DFT results

At the DD-RSH-CAM level, C in an interstitial position (C_i) in low quartz (SiO2) (remark: a lower state may be missing; the host's gap may be too wide; this method missed its lab check) shows an E(0/2+) - E_VBM of 4.87 eV, an E_CBM - E(0/2+) of 6.06 eV, an E(-/0) - E_VBM of 7.79 eV, an E_CBM - E(-/0) of 3.13 eV, an E(2-/-) - E_VBM of 9.17 eV and an E_CBM - E(2-/-) of 1.76 eV. At the DD-RSH-CAM level, Cl on C's site in B4C (Cm) (on the 2a site with 4 B neighbours at a mean 1.56 Å) (remark: the carriers may be the host's own) shows an E(2-/0) - E_VBM of 3.15 eV and an E_CBM - E(2-/0) of 0.87 eV.